* cubic double perovskite Sr₂AlTaO₆: DFT-PBEsol heat of formation -3.20 eV/atom
* tetragonal magnesium tantalum niobium oxide (MgTaNbO₆) (P4₂nm, no. 102), (001) plane strained biaxially by +2.25%, remaining dimensions unchanged: HSE06@PBE theoretical bandgap energy 4.29 eV
* rhombohedral Mg₂PCl (R3m, no. 160), -2.4% biaxial strain parallel to (0001): MACE-MPA-0 (machine-learned potential) minimum optical phonon frequency ω_min at the Γ point (imaginary modes negative) 38.11 cm⁻¹
* In2AsSb (P3m1), on the lattice of Ga2AsSb: DFT-PBE average nearest-neighbor distance 2.557 Å, In-site bond length averaged over the 4 nearest neighbours 2.597 Å